First-principles data

Calculations on an O atom (of a hydroxyl; neighbours Ga at 1.89 Å (which has 4 O), Zn at 2.01 Å (5 O); H at 0.971 Å; 0.97 Å from the defect) at interstitial H (charge +1; as a hydroxyl; nearest metals Zn at 2.2 Å, Ga at 2.4 Å, In at 2.7 Å, Ga at 2.8 Å and In at 2.9 Å) in amorphous InGaZnO4 with r²SCAN with half a core hole (remark: such values missed their lab check; a learned potential made the glass) yield an oxygen K-edge absorption threshold shift ΔE relative to the same atom in the absence of the defect of 1.91 eV and a change in oxygen K-edge X-ray absorption centroid energy from that of the same atom without the defect of 1.00 eV.